Simulation summary

low-density amorphous InGaZnO4 (5.24 g/cm³), Zn atom (neighbours O at 1.95, 1.99 and 2.03 Å; H at 1.65 Å; nearest metal Ga at 2.74 Å; 1.65 Å from the defect) at an O vacancy holding one H (charge -1; as H on metal; the missing O was bonded to 2 Ga and 1 Zn; nearest metals Ga at 1.4 Å, Ga at 1.4 Å, Zn at 1.9 Å, Ga at 3.8 Å and In at 3.8 Å) | HSE06 on r2SCAN geometries (remark: such values missed their lab check; a learned potential made the glass; metals trap two of the electrons, and in HSE06 such forms are almost never as stable as charge +1) | nuclear quadrupole coupling constant C_Q of ⁶⁷Zn 16.6 MHz | electric-field-gradient (EFG) asymmetry η 0.83